First-principles data

* (101)-oriented alpha-cristobalite SiO₂ with 4.9 Q3 Si-OH surface sites per nm², band of the rock of CH3 bonded to Si (the highest in wavenumber of 3 such; 3 modes per cell) at the reacting site before the step O-SiMe3* + ZnEt2 → O-ZnEt* + SiMe3Et (earlier: SiMe3(NMe2) binds at O-H and loses NMe2 as HNMe2), lateral cell size 1.6 nm²: r2SCAN+rVV10 (remark: such values missed their lab check in r2SCAN+rVV10) lower end of the band's harmonic frequency range 852 cm-1, maximum harmonic wavenumber among the band's modes 876 cm-1, ν̃_harm (E ⊥ surface) 875 cm-1, harmonic wavenumber for an electric field parallel to the surface 855 cm-1
* (0001) surface of β-Si₃N₄ bearing 6.0 NH₂ and 6.0 NH per square nanometer, band of the Si-N stretch of NH2 bonded to Si (mixed with the motion of the slab's own bonds; the higher in wavenumber of 2 such; 2 modes per cell) at the reacting site after the step N-HfCl(NH2)2* + NH3 → N-Hf(NH2)3* + HCl (earlier: HfCl4 binds at N-H and loses Cl as HCl, then NH3 replaces the grafted group's Cl with NH2, releasing HCl (twice)), lateral cell size 1.5 nm²: r2SCAN+rVV10 (remark: such values missed their lab check in r2SCAN+rVV10; the product may have lower forms; less sure, as it couples to atoms that were held) lower end of the band's harmonic frequency range 853 cm-1, maximum harmonic wavenumber among the band's modes 865 cm-1